We ran PBE0-D3(BJ)//ωB97X-D3(BJ) on the gas-phase ion-pair formation e⁻ + Zr(OiPr)3 → Zr(OiPr)2⁺ + OiPr⁻ + e⁻ (remark: not checked against measurements) and found that its 0 K thermochemical threshold energy is 8.96 eV. We ran ωB97M-V//ωB97X-D3(BJ) on the gas-phase ion-pair formation e⁻ + n-C3F7OCH3 → CH3OCFCF2CF3⁺ + F⁻ + e⁻ (parent molecule: heptafluoropropyl methyl ether) (remark: not checked against measurements) and found that its 0 K thermochemical threshold energy is 9.21 eV. When the breakup of a free Zn(SiH$_{3}$) molecule into atomic zinc and SiH$_{3}$⁻ on electron capture is calculated with PBE0-D3(BJ)//ωB97X-D3(BJ) (remark: not checked against measurements), the 0 K thermochemical threshold energy is -0.64 eV. We ran PBE0-D3(BJ)//ωB97X-D3(BJ) on the gas-phase dissociative ionization e⁻ + AlMe2(OSiH3) → AlMe(OSiH3)⁺ + CH3 + 2 e⁻ (remark: not checked against measurements) and found that its 0 K thermochemical threshold energy is 10.01 eV. When CI⁺ formation from gas-phase ICN (e⁻ + ICN → CI⁺ + N + 2e⁻) (parent molecule: cyanogen iodide) is calculated with r²SCAN-D4//ωB97X-D3(BJ), the 0 K thermochemical threshold energy is 16.74 eV. When the gas-phase dissociative ionization e⁻ + HfCl3(NMe2) → HfCl3 + NMe2⁺ + 2 e⁻ is calculated with ωB97M-V//ωB97X-D3(BJ) (remark: not checked against measurements; a ground state's spin is unsure; the ion is taken intact, though it has a lower isomer), the 0 K thermochemical threshold energy is 13.03 eV. When the gas-phase ion-pair formation e⁻ + RuCl3Br → RuCl3⁺ + Br⁻ + e⁻ is calculated with PBE0-D3(BJ)//ωB97X-D3(BJ) (remark: not checked against measurements; a ground state's spin is unsure), the 0 K thermochemical threshold energy is 8.20 eV. When the gas-phase dissociative ionization e⁻ + BCl2(OEt) → BCl(OEt) + Cl⁺ + 2 e⁻ is calculated with CCSD(T)//ωB97X-D3(BJ) (remark: not checked against measurements), the 0 K thermochemical threshold energy is 18.03 eV. When the SnFBr$_{2}$ + Br⁻ channel of DEA to gaseous SnFBr$_{3}$ is calculated with ωB97M-V//ωB97X-D3(BJ) (remark: not checked against measurements), the 0 K thermochemical threshold energy is -0.32 eV. We ran r²SCAN-D4//ωB97X-D3(BJ) on the gas-phase ion-pair formation e⁻ + Mo(CNMe) → Mo⁺ + CNMe⁻ (as loosely held pieces) + e⁻ (CNMe: methyl isocyanide) (remark: not checked against measurements; a ground state's spin is unsure) and found that its 0 K thermochemical threshold energy is 8.46 eV. When the TiCl$_{3}$⁻ + CF$_{3}$⁺ ion-pair channel of gas-phase Ti(CF$_{3}$)Cl$_{3}$ under electron impact is calculated with ωB97M-V//ωB97X-D3(BJ) (remark: not checked against measurements), the 0 K thermochemical threshold energy is 8.62 eV. We ran CCSD(T)//ωB97X-D3(BJ) on the gas-phase dissociative electron attachment e⁻ + AlHMe2 → AlMe2⁻ + H (remark: not checked against measurements) and found that its 0 K thermochemical threshold energy is 2.65 eV. We ran B2GP-PLYP-D3(BJ)//ωB97X-D3(BJ) on gas-phase negative ion formation via e⁻ + SiHFBr$_{2}$ → SiFBr$_{2}$⁻ + H (remark: not checked against measurements) and found that its 0 K thermochemical threshold energy is 0.89 eV. When the gas-phase dissociative ionization e⁻ + GaMe(NMe2) → GaMe + NMe2⁺ + 2 e⁻ is calculated with CCSD(T)//ωB97X-D3(BJ) (remark: not checked against measurements; a ground state's spin is unsure; the ion is taken intact, though it has a lower isomer), the 0 K thermochemical threshold energy is 10.56 eV. When the gas-phase dissociative electron attachment e⁻ + SiHMe2Cl → SiHMe2⁻ + Cl is calculated with ωB97M-V//ωB97X-D3(BJ) (remark: not checked against measurements), the 0 K thermochemical threshold energy is 4.03 eV. We ran ωB97M-V//ωB97X-D3(BJ) on the gas-phase dissociative electron attachment e⁻ + ZrCl(OEt) → ZrCl⁻ + OEt (remark: not checked against measurements; a ground state's spin is unsure; a structure keeps a stray imaginary mode) and found that its 0 K thermochemical threshold energy is 4.03 eV. We ran B2GP-PLYP-D3(BJ)//ωB97X-D3(BJ) on the FeF(CO)$_{3}$ + F⁻ channel of DEA to gaseous FeF$_{2}$(CO)$_{3}$ (remark: not checked against measurements; a ground state's spin is unsure; spin-contaminated) and found that its 0 K thermochemical threshold energy is 0.59 eV. When gas-phase negative ion formation via e⁻ + RuH$_{2}$ → RuH⁻ + H is calculated with ωB97M-V//ωB97X-D3(BJ) (remark: not checked against measurements; spin-contaminated), the 0 K thermochemical threshold energy is 1.96 eV. We ran B2GP-PLYP-D3(BJ)//ωB97X-D3(BJ) on the gas-phase dissociative ionization e⁻ + AgCl(CNMe) → AgCl⁺ + CNMe + 2 e⁻ (CNMe: methyl isocyanide) (remark: not checked against measurements) and found that its 0 K thermochemical threshold energy is 11.61 eV. We ran r²SCAN-D4//ωB97X-D3(BJ) on the gas-phase ion-pair dissociation e⁻ + GaF$_{2}$I → GaFI⁺ + F⁻ + e⁻ (remark: not checked against measurements) and found that its 0 K thermochemical threshold energy is 9.97 eV. When the dissociative (e,2e) reaction of gas-phase GeHF$_{2}$Cl leading to neutral GeHF$_{2}$ and the Cl⁺ ion is calculated with PBE0-D3(BJ)//ωB97X-D3(BJ) (remark: not checked against measurements), the 0 K thermochemical threshold energy is 17.03 eV. We ran CCSD(T)//ωB97X-D3(BJ) on the gas-phase ion-pair formation e⁻ + CH2=NH → CH2⁺ + NH⁻ + e⁻ (parent molecule: methanimine) (remark: not checked against measurements) and found that its 0 K thermochemical threshold energy is 16.71 eV. When the gas-phase dissociative electron attachment e⁻ + AlMe(Me-amd) → Al(Me-amd) + CH3⁻ (Me-amd: N,N'-dimethylacetamidinato) is calculated with ωB97M-V//ωB97X-D3(BJ) (remark: not checked against measurements), the 0 K thermochemical threshold energy is 1.85 eV. We ran ωB97M-V//ωB97X-D3(BJ) on the gas-phase dissociative electron attachment e⁻ + S(OH)(OEt) → S(OH)⁻ + OEt (remark: not checked against measurements; a structure keeps a stray imaginary mode) and found that its 0 K thermochemical threshold energy is 1.15 eV.